Computed values

compound  space group  method  result
TiNbSn2As2  P4mm  PET-OMAD-S (machine-learned potential)  elastic stiffness c11 145.4 GPa; elastic stiffness c12 146.8 GPa; elastic stiffness c13 59.55 GPa; elastic stiffness c33 207.3 GPa; elastic stiffness c44 34.64 GPa
VPd5Si  P4/mmm  PET-OMat-S (machine-learned potential)  polycrystalline shear modulus in the Voigt-Reuss-Hill approximation 68.49 GPa; VRH Young's modulus 181.3 GPa; elastic stiffness c11 227.9 GPa; elastic stiffness c12 147.7 GPa; elastic stiffness c13 133.3 GPa; elastic stiffness c33 259.6 GPa